We ran HSE06 on P_i in tetragonal PbTiO3 (remark: a lower state may be missing; a further charge may be stable; this method missed its lab check) and found that its highest stable charge is 5 e and its lowest stable charge is -1 e.
When C_Al in AlN (C3v-symmetric defect, net charge +1) is calculated with PBEsol at r²SCAN's lattice, the mean distance from C to 4 N neighbours (for the defect's C) is 1.565 Å.